r²SCAN+D3(BJ) gives WTa₂Te₃S₃ in #8 (remark: doubtful: the cell and its end members may not have kept one structure) an energy of mixing from Ta2WTe6 and Ta2WS6 in the C2/m structure of 2.849 meV/atom.